Simulation summary

crystal, space group, case, method, remark, result
Cs₂CdS₂, Ibam, "gallium substituting for cadmium, 1 of 6 replaced", HSE12, -, calculated max. energy gap near E_F 2.567 eV; calculated energy gap between occupied and unoccupied states 0.715 eV; net spin magnetic moment per cell 1 μB; highest spin moment of any atom 0.240 μB
nickel(II) metavanadate, Amm2, "(010)-oriented surface, film 10.7 angstroms in thickness", PBEsol, doubtful: the gap is so narrow that the bands may be crossed or inverted, calculated energy gap 0.05 eV
InAl₂P₂Sb, I4̄m2, "(100)-oriented surface, film 4.1 angstroms in thickness", LDA, -, conduction band minimum below the vacuum level 3.62 eV
NiPdZn₁₀, Imm2, -, SevenNet-l3i5 (machine-learned potential), -, E_f -0.19 eV/atom
Sr₂Pt₄Ga₃Sn, P4̄m2, "neutral platinum monovacancy (site 1 of 3), simulation box of 30 atoms", HISS, -, DOS near E_F (about ±0.4 eV) 0.341 states/eV per atom
HfSn₂GeO₈, Cmmm, "(100)-oriented surface, film 9.9 angstroms in thickness", optB86b-vdW, doubtful: it includes the strain energy of another functional's geometry, E_surf 1.34 J m⁻²
Hf₄Ti₂CN₅, P3m1, "neutral carbon monovacancy, 48-atom host supercell, chemical potentials taken from the elemental phases", PBEsol, -, formation energy E_f 1.86 eV
Nb₂NiSi₂, C2/m, -, MACE-MPA-0 (machine-learned potential), -, cell volume per atom 14.2 Å³/atom